WC gives SnHgAgCuTe4 [C2, monoclinic] (remark: doubtful: it includes the strain energy of another functional's geometry) an energy of mixing ΔE_mix (reference states: Cu2HgSnTe4 and Ag2HgSnTe4, both in space group I-42m) of -2.040 meV per atom.
r²SCAN+rVV10 gives Zr2MnIn2S6 [C2/m, monoclinic] (remark: not the ground state) a directionally averaged hole effective mass (harmonic mean) of 0.361 m_0 and a maximum site-projected spin moment of 4.457 Bohr magnetons.
TASK gives an atomically thin sheet of MoTaS4 [Pc, monoclinic] (layer count 2) an electronic DOS in a window of about ±0.2 eV centered on the Fermi energy of 0.422 states/eV per atom.
r²SCAN+rVV10 gives CoTeI [P21/m, monoclinic] a theoretical E_gap of 0.5 eV.
DFT-r2SCAN predicts that Sr2As [I4/mmm, tetragonal] has a volume per atom of 33 Å³/atom.
AM05 gives the (100) facet of Ni8Mo [I4/mmm, tetragonal] (3.7-Å-thick slab) a work function Φ of 4.4 eV.
r²SCAN+SOC gives the point defect Hf(Pt)^{×} in ZnPtHfMg [F-43m, cubic] (32-atom supercell) an electronic DOS in a window of about ±0.4 eV centered on the Fermi energy of 0.556 states/eV per atom.
DFT-PBEsol gives BiIn2Zr12Sb [Fm-3, cubic] a volume per atom of 22 Å³/atom.
DFT-r2SCAN predicts that SiGe2 [C2221] has a bulk modulus B0 of 71 GPa.
DFT-HSE06 predicts that the (001) facet of Zn5Rh6B [Immm, orthorhombic] (18.4-Å-thick slab) has an electronic DOS in a window of about ±0.2 eV centered on the Fermi energy of 0.337 states/eV per atom.
DFT-PBEsol predicts that the (11-20) facet of Cu2Ni2Ru [R-3m, rhombohedral] (6.4-Å-thick slab) has a mean nearest-neighbour distance of 2.421 Å, a distance between the top and bottom atomic planes of the slab of 4.943 Å and a shortest interatomic distance of 2.392 Å.
DFT-PBEsol predicts that the point defect Cr(P) in Ag3PS4 [Pmn21, orthorhombic] (substituted fraction x = 1/4) has an energy of substitution of -0.1 eV.